With PBEsol+DMFT, we obtain for Ti<sub>5</sub>Ga<sub>3</sub> (101) (I4/mcm, No. 140) (4.4 Å slab) a largest long-lived d-shell local moment in the paramagnetic state of 0.642 Bohr magnetons, an instantaneous d-shell moment (maximum over sites) of 1.780 Bohr magnetons and a m*/m<sub>band</sub> of 1.417.

With PBEsol+DMFT, we obtain for the Co<sub>Ta</sub> defect in TaTe<sub>4</sub> (Cccm, No. 66) (1 out of 8) a largest long-lived d-shell local moment in the paramagnetic state of 2.412 Bohr magnetons and an instantaneous d-shell moment (maximum over sites) of 2.587 Bohr magnetons.

Calculations on Ir<sub>5</sub>Co<sub>4</sub> (I4/mmm, No. 139) with PBEsol+DMFT (remark: not the ground state) yield a largest long-lived d-shell local moment in the paramagnetic state of 0.555 Bohr magnetons, an instantaneous d-shell moment (maximum over sites) of 1.593 Bohr magnetons and a m*/m<sub>band</sub> of 1.547.

With PBEsol+DMFT, we obtain for In substituting for Mg in MgCo2P2 (I4/mmm) (1 in 5) a largest long-lived d-shell local moment in the paramagnetic state of 0.194 Bohr magnetons and an instantaneous d-shell moment (maximum over sites) of 1.347 Bohr magnetons.

With PBEsol+DMFT, we obtain for SrFe<sub>2</sub>P<sub>4</sub> (I4/mmm, No. 139) a largest long-lived d-shell local moment in the paramagnetic state of 0.218 Bohr magnetons and an instantaneous d-shell moment (maximum over sites) of 1.655 Bohr magnetons.

With PBEsol+DMFT, we obtain for TiMnCoSn (F-43m, No. 216) a largest long-lived d-shell local moment in the paramagnetic state of 0.325 Bohr magnetons, an instantaneous d-shell moment (maximum over sites) of 1.871 Bohr magnetons and a m*/m<sub>band</sub> of 1.449.

With PBEsol+DMFT, we obtain for CaMn<sub>2</sub>Bi<sub>2</sub> (P2<sub>1</sub>/m, No. 11) (remark: not the ground state) a largest long-lived d-shell local moment in the paramagnetic state of 3.890 Bohr magnetons and an instantaneous d-shell moment (maximum over sites) of 3.973 Bohr magnetons.

With PBEsol+DMFT, we obtain for La<sub>2</sub>MnIr<sub>3</sub>P<sub>4</sub> (P-4m2, No. 115) a largest long-lived d-shell local moment in the paramagnetic state of 1.675 Bohr magnetons and an instantaneous d-shell moment (maximum over sites) of 2.492 Bohr magnetons.